First-principles data

At the r2SCAN+rVV10//rev-vdW-DF2 level, the elementary step CH3OH* → CH2OH* + H* on O-covered Mo(110) with 8.0 preadsorbed O atoms per nm² (slab cell with a surface area of 1.12 nm²) (remark: the same calculation in rev-vdW-DF2 missed its lab check on clean surfaces' barriers; any barrier to entering the layer is left out) shows a transition-state energy relative to the gas-phase reactant of 0.07 eV.

At the RPBE//rev-vdW-DF2 level, the reaction H2O2* → 2 OH* on Ir(111) precovered with 2.5 Me-amd per nm² (1.61 nm² cell, Me-amd: N,N'-dimethylacetamidinate) (remark: any barrier to entering the layer is left out) shows a transition-state energy relative to the gas-phase reactant of -0.06 eV.

At the r2SCAN+rVV10//rev-vdW-DF2 level, H loss from adsorbed CH3OH to give CH3O* and H* on Rh(111) after preadsorption of 1.9 C5H5 per nm² (slab cell with a surface area of 1.57 nm²) (remark: the same calculation in rev-vdW-DF2 missed its lab check on clean surfaces' barriers; any barrier to entering the layer is left out; the slab's lower magnetic state isn't used) shows a transition-state energy relative to the gas-phase reactant of 0.00 eV.

According to RPBE//rev-vdW-DF2, the reaction HCOOH* → CHOH* + O* on Ru(0001) precovered with 2.9 CH2CHCH2 per nm² (1.02 nm² cell) (remark: any barrier to entering the layer is left out) has a transition-state energy relative to the gas-phase reactant of 1.06 eV.

At the RPBE//rev-vdW-DF2 level, the dissociation of adsorbed Al(N(CH3)2)2(Cp) into adsorbed Al(N(CH3)2)2 and adsorbed Cp on Al/Ru-terminated RuAl(110) shows a transition-state energy relative to the gas-phase reactant of -0.80 eV.

According to RPBE//rev-vdW-DF2, the reaction MoH2Cp2* → MoH2(cyclo[CCHCHCHCH])(Cp)* + H* on Si-terminated tetragonal MoSi2(112) precovered with 19.4 Mo per nm² (slab cell with a surface area of 1.65 nm²) has a transition-state energy relative to the gas-phase reactant of -1.53 eV.

According to rev-vdW-DF2, the reaction SiH2I2* → SiHI2* + H* on Si/Ti-terminated C54-TiSi2(131) (axes a < b < c) (remark: this method missed its lab check; it probably has a faster way to split) has a transition-state energy relative to the gas-phase reactant of -1.95 eV.

At the optB88-vdW//rev-vdW-DF2 level, SiHCl3* → SiCl3* + H* on F-precovered, Si-terminated NbSi2(10-12) (16.3 F/nm²) (slab cell with a surface area of 1.53 nm²) (remark: the same calculation in rev-vdW-DF2 missed its lab check on clean surfaces' barriers; the layer has a lower arrangement that the search missed; the barrier may be too high, as the path starts above the reactants' lowest state; the surface itself rearranges; the layer rearranges into a higher form than its reference, and a lower one may exist; may include a further rebuilding of the surface) shows a transition-state energy relative to the gas-phase reactant of 3.14 eV.